r2SCAN with HSE06 band edges run on AgCuHgSiS4 [I-4], Hg vacancy (remark: further charges may be stable) finished: number of unpaired spins in charge state +2 = 0.00, number of unpaired spins in charge state -1 = 1, number of unpaired spins in charge state -2 = 0.00
r2SCAN with HSE06 band edges run on BLi3O3 [P21/c, #14], Ce_{Li} center, site 4e at 0.01 0.23 0.48 (remark: further charges may be stable) finished: number of unpaired spins in charge state +3 = 0.00, number of unpaired spins in charge state +2 = 1, number of unpaired spins in charge state +1 = 2, number of unpaired spins in charge state 0 = 1, number of unpaired spins in charge state -2 = 1